## C dangling bond (backed by three Si, a C adatom over a second-layer C) near the interface of nitrided SiO2 on the polar faces of 4H-SiC, 0.5 Å into the amorphous SiO2 from interface 1, the Si face, (0001), of 4H-SiC against nitrided SiO2, total charge 0, reaction: C• + H2 → C-H + H
r2SCAN results
remark: one path at one site in one model; only H's modes are counted; the same calculation in HSE06 missed its lab check
ZPE correction to the forward barrier (H): -0.063 eV
ZPE correction to the forward barrier (D): -0.045 eV
zero-point correction to the reverse barrier with hydrogen: -0.057 eV
ΔZPE of the reverse barrier with deuterium: -0.040 eV
ZPE correction to the reaction energy (H): -0.006 eV
change in reaction energy due to zero-point energy, deuterated: -0.004 eV